| crystal | symmetry | system | method | remark | result | measured |
|---|---|---|---|---|---|---|
| Mg₃TaIr₄ | No. 123 | - | LAK | - | energy of formation -0.72 eV/atom | - |
| NbN (niobium nitride) | No. 8 | - | r2SCAN | - | phonon-limited resistivity at 300 K 80.0 μΩ cm | NbN (phase not stated): resistivity = 78 μΩ cm |
| HfTiSe2Te2 | P3m1 | - | rVV10 | without LO-TO splitting | top optical phonon 264 cm-1 | - |
| Sn2GeSi | C2 | +2.4% uniaxial strain along [100], other dimensions held | r2SCAN | - | mean distance to the nearest neighbour 2.527 Å; shortest distance from Si to its first shell of neighbours 2.401 Å; longest distance from Si to its first shell of neighbours 2.648 Å | - |
| HfZr₂S₃Se₃ | No. 156 | keeping the TiZr₂S₃Se₃ lattice | TASK | - | calculated band gap 1.12 eV | - |
| BaRhCoP₂ | No. 119 | - | WC | - | volume 18.4 Å³/atom | - |
| BaCa₃O₄ | No. 65 | keeping the BaSr₃O₄ lattice | DD-r2SCANH | - | calculated band gap 5.48 eV | - |
| Ti3Cu4 | I4/mmm | -0.5% uniaxial strain along [001] | PBEsol | - | net moment 0.05 μB/atom | - |